Simulation summary

Crystal  Symmetry  System  Theory  Remark  Result
the reaction RuCp2* + O* → Ru(Cp)* + cyclo[CH(O)CHCHCHCH]* on Ru(10-11)  -  -  harmonic transition-state theory on RPBE//rev-vdW-DF2  the path may rise further; only an estimate, as no saddle converged  log10 of the forward rate constant in s⁻¹ (200 °C, per site at unit coverages) -3.4; log10 of the forward rate constant in s⁻¹ (300 °C, per site at unit coverages) -0.6; log10 of the forward rate constant in s⁻¹ (400 °C, per site at unit coverages) 1.3; log10 of the backward rate constant in s⁻¹ (300 °C, per site at unit coverages) -10.3
the gas-phase dissociative ionization e⁻ + SiHFI → SiHF + I⁺ + 2 e⁻  -  -  CCSD(T)//ωB97X-D3(BJ)  not checked against measurements  thermochemical threshold energy at 0 K 12.05 eV
interstitial oxygen in low-density amorphous InGaZnO4 (5.53 g/cm³)  -  at a site where it rests at charge 0 as a peroxide ion, with O bonded to Zn at 2.05 Å, Zn at 2.05 Å, Zn at 2.35 Å, and O bonded to Zn at 2.14 Å, In at 2.20 Å, In at 2.26 Å  HISS  a learned potential made the glass; not checked against measurements, and a related check on crystals missed; a single hole may be bound too weakly; one site in one model  transition level below conduction band (0/-1) 1.15 eV; transition level below conduction band (-1/-2) 1.57 eV; transition level above valence band (0/-1) 2.29 eV; transition level above valence band (-1/-2) 1.87 eV
Pt(CH2)(CH3)* fragmentation step giving Pt(CH3)* + CH2* on an Pt(111) slab  -  -  optB88-vdW//rev-vdW-DF2  the same calculation in rev-vdW-DF2 missed its lab check  activation barrier from the adsorbed reactant 0.77 eV
Al7 Ga1 N8  No. 8  substitutional chromium impurity at the gallium site, ordered alloy  HSE  a charge may not be stable; this method missed its lab check  highest stable charge 2 e; lowest stable charge -2 e
Si(111), with one H on each top Si atom  -  etch step (*Si)SiF3 + HCl(g) → *SiH + SiClF3(g) (HCl breaking the last Si-Si back bond; once the site has reacted with 2 HF), 1.15 nm² cell  ωB97M-V//r2SCAN+rVV10 with a CCSD(T) cluster correction  not checked against measurements; other bonds change too  reaction energy (from the separated reactants to the adsorbed products, before desorption) -0.66 eV
Ir(CH3C(O)CC(CH3)O)(C2H4)2 adsorbed on Ir(111)  -  -  rev-vdW-DF2  this method missed its lab check; some starts fell apart, so it may be short-lived  formation energy (against Ir(s), CH4(g), H2O(g) and H2(g)) 8.08 eV
otherwise H-covered Si(001)-2×1  -  reaction SiCl3* + H* → SiCl2* + HCl(g) (elimination from an adsorbed fragment; the group's Cl leaves with the other site's H, and its Si atom bonds to that site) at the two atoms of one dimer (Ge-SiCl3 and Ge-H), 2.36 nm² cell  r2SCAN+rVV10  -  length of the new Si-Ge bond in the product 2.34 Å
Pca2₁ ZrO2 with 12.5% Al on cation sites, compensated by vacancies on 3.12% of O sites  -  0 GPa, one Zr28Al4O62 quasirandom supercell, spatially uniform +P to −P switching, cross-plane oxygen motion through Pbcm  r2SCAN+rVV10  the polar phase is strongly distorted  volume per cation site (at the transition state) 32.64 Å³; calculated band gap (at the transition state) 3.95 eV
hydroxylated α-Al2O3(0001) surface (15.3 bridging OH nm⁻²)  -  reaction O-H* + O-MoF5* → (O)2MoF4* + HF (later ligand exchange; following O-H* + MoF6 → O-MoF5* + HF; the grafted Mo is bonded to one O of the surface), 1.37 nm² simulation cell  transition-state theory on HSE06-D3(BJ)//r2SCAN+rVV10  r2SCAN+rVV10 missed its lab check on barriers; a higher saddle may lie on the way; a lower path may exist  log10 of the rate constant of crossing the barrier in s⁻¹ (100 °C) -8.3; log10 of the rate constant of crossing the barrier in s⁻¹ (200 °C) -4.1; log10 of the rate constant of crossing the barrier in s⁻¹ (300 °C) -1.4; log10 of the rate constant of crossing the barrier in s⁻¹ (400 °C) 0.6
Zn2SnO4 (dizinc stannate)  No. 91  substitutional germanium impurity at the tin site  r²SCAN  this charge state isn't settled  distance from the Ge atom to its nearest neighbour, O (charge +1) 1.87 Å; displacement of the Ge atom from the lattice site (charge +1) 0.03 Å
interstitial Zr inside the layer in free-standing monolayer 1T-ZrS2  -  -  dielectric-dependent range-separated hybrid r2SCAN  the same atoms are lower as another defect; such values missed their lab check  transition level above valence band (+1/0) 2.13 eV; transition level below conduction band (+1/0) 0.72 eV; transition level relative to the vacuum level (+1/0) -5.37 eV